{"compound": "NSiTi", "space_group": "I4̄m2, no. 119", "method": "DFT (PBE)", "density of states within about 0.2 eV of the Fermi level [states/eV per atom]": 0.736, "Drude plasma energy (mean over directions) [eV]": 3.455, "Drude plasma energy (in the basal plane) [eV]": 3.176, "Drude plasma energy (along c) [eV]": 3.955, "resistivity times mean free path, ρλ (mean over directions) [10⁻¹⁶ Ω m²]": 13.50, "resistivity times mean free path, ρλ (in the basal plane) [10⁻¹⁶ Ω m²]": 13.72}
{"compound": "Co₅Cu₃", "space_group": "Fmm2, no. 42", "method": "DFT (LDA)", "net magnetic moment [μB per atom]": 0.95}
{"compound": "HfMoSe₃Te", "space_group": "P3m1, no. 156", "method": "r2SCAN+rVV10", "lattice constant a [Å]": 3.511, "lattice constant c [Å]": 13.44, "density [g/cm³]": 7.396, "mean distance to the nearest neighbour [Å]": 2.639, "shortest distance from Te to its first shell of neighbours [Å]": 2.875, "longest distance from Te to its first shell of neighbours [Å]": 2.875}
{"compound": "CNb", "space_group": "P6̄m2, no. 187", "system": "at the lattice parameters of NbN", "method": "PW91", "density of states within about 0.2 eV of the Fermi level [states/eV per atom]": 0.741, "mean Fermi velocity [10⁵ m/s]": 3.992}